Computed values

At the transition-state theory on optB88-vdW//r2SCAN+rVV10 level, bis(cyclopentadienyl)ruthenium adsorbed on a full inhibitor layer of butylphosphonic acid (bound by BuPO3H2 → PC4H10O3* + ½ H2; 5.4 per nm²) on bare copper(111) (cell footprint 1.48 nm²) (remark: not checked against measurements; with estimated vibrations) shows a log10 of the rate coefficient for molecular desorption in s⁻¹ at 150 °C of 10.7, a log10 of the rate coefficient for molecular desorption in s⁻¹ at 250 °C of 11.8 and a log10 of the rate coefficient for molecular desorption in s⁻¹ at 350 °C of 12.5. At the transition-state theory on rev-vdW-DF2//r2SCAN+rVV10 level, tricarbonyl(trimethylenemethane)ruthenium adsorbed on a full inhibitor layer of (3-aminopropyl)triethoxysilane (bound by APTES + H* → SiC7H18NO2* + C2H6O; 1.4 per nm²) on amorphous SiO2 with 4.1 OH per nm² (1.45 nm² cell) (remark: not checked against measurements; one patch of a glass that a learned potential made; the slab has a lower form; with estimated vibrations) shows a log10 of the rate coefficient for molecular desorption in s⁻¹ at 150 °C of 12.4. According to transition-state theory on optB88-vdW//r2SCAN+rVV10, tetrakis(dimethylamido)hafnium adsorbed on a full inhibitor layer of butanethiol (bound by BuSH → C4H9S* + ½ H2; 5.7 per nm²), less one molecule per cell, on bare Ru(0001) (1.57 nm² cell) (remark: not checked against measurements; with estimated vibrations) has a log10 of the rate coefficient for molecular desorption in s⁻¹ at 150 °C of 9.3, a log10 of the rate coefficient for molecular desorption in s⁻¹ at 250 °C of 11.2 and a log10 of the rate coefficient for molecular desorption in s⁻¹ at 350 °C of 12.5. According to transition-state theory on rev-vdW-DF2//r2SCAN+rVV10, Ge2H6 adsorbed on a-Si3N4 with an areal density of 4.3 per nm² for NH2 and 4.3 per nm² for NH (cell footprint 1.16 nm²) (remark: not checked against measurements; one patch of a glass that a learned potential made; the slab has a lower form) has a log10 of the rate coefficient for molecular desorption in s⁻¹ at 150 °C of 12.4. At the transition-state theory on optB88-vdW//r2SCAN+rVV10 level, tetrakis(dimethylamido)hafnium adsorbed on a full inhibitor layer of aniline (bound by aniline + OH* → C6H6N* + H2O; 4.2 per nm²) on amorphous HfO2 with 6.7 OH per nm² (1.19 nm² cell) (remark: not checked against measurements; one patch of a glass that a learned potential made; with estimated vibrations) shows a log10 of the rate coefficient for molecular desorption in s⁻¹ at 150 °C of 8.8, a log10 of the rate coefficient for molecular desorption in s⁻¹ at 250 °C of 10.8 and a log10 of the rate coefficient for molecular desorption in s⁻¹ at 350 °C of 12.1.